| compound | symmetry | system | method | remark | result |
|---|---|---|---|---|---|
| BaAg2SiSeS3 | Cm | - | DFT (r2SCAN) | - | atomic volume 23.9 Å^3/atom |
| ScCo2Sn | Fm-3m | at 10 GPa | DFT (r2SCAN) | - | lowest zone-center optical phonon frequency (negative if imaginary) 212.1 cm-1 |
| ZrRhPdAu | Pmmm | - | hybrid DFT (HSE06) | - | electronic density of states near the Fermi level (within about 0.2 eV) 0.127 states/eV per atom; G_VRH 91.08 GPa; isotropic Young's modulus in the Voigt–Reuss–Hill (VRH) scheme 236.8 GPa; VRH Poisson's ratio 0.300; polycrystalline longitudinal sound velocity 4.993 km s⁻¹; speed of sound (shear waves, polycrystal) 2.669 km s⁻¹ |
| CoIn2 | I4/mcm | - | DFT (PBEsol) | - | electron-phonon resistivity at 300 K 11.1 μΩ cm |
| KGaSiSeS3 | P1 | - | HLE17 | - | effective mass of electrons 1.14 m0 |
| MgAl2B2O7 | R32 | - | hybrid DFT (HSE06) | - | calculated minimum direct band gap 6.540 eV |
| TiNbSi4C6 | Pmm2 | - | DFT (r2SCAN) | - | lowest zone-center optical phonon frequency (negative if imaginary) 108.0 cm-1 |
| PbSnSSe | P2/m | -0.5% uniaxial strain along [100] | DFT (PBEsol) | without LO-TO splitting | highest Γ-point phonon frequency 204 cm-1 |
| HfCu2 | P6/mmm | - | DFT (r2SCAN) | without LO-TO splitting | highest Γ-point phonon frequency 242 cm-1 |
| ScB3N4 | P-4m2 | on the lattice of AlB3N4 | PET-OMat-S (machine-learned potential) | without LO-TO splitting | highest Γ-point phonon frequency 1157 cm-1 |
| TiPtSSe3 | P3m1 | on the lattice of ZrPtSSe3 | rVV10 | - | lowest zone-center optical phonon frequency (negative if imaginary) 22.53 cm-1 |
| MgHg2Te3 | P3m1 | - | DFT (r2SCAN) | - | ΔE_f -0.48 eV atom⁻¹ |